Calculated properties

Calculations on tetragonal ZrPt2Si2 (space group I4/mmm) with SevenNet-l3i5 (machine-learned potential) yield a lowest optical phonon at the zone centre (negative if imaginary) of 26.00 cm⁻¹.
Calculations on tetragonal Sc6AlN7 (space group I4/mmm) (P = 4.5 GPa) with PET-OMat-S (machine-learned potential) yield a volume of 10.9 Å³ per atom.
With HISS+SOC, we obtain for monoclinic Ca2Pt2GaSn3 (space group Cm) (P = 0.5 GPa) a density of states within about 0.2 eV of the Fermi level of 0.250 states/eV per atom.
Calculations on ZrVMo2N4 (space group P3m1) with LDA (remark: doubtful: it includes the strain energy of another functional's geometry) yield a formation energy of -1.16 eV per atom.